Simulation summary

compound & space group & theory & remark & result \\
\hline
LiHoCdP2 & Pnma & r2SCAN meta-GGA & 4f moments left out & net magnetization 0.00 μ_B/atom \\
VO2 & C2/c & r2SCAN meta-GGA & - & computed min. direct gap 0.33 eV \\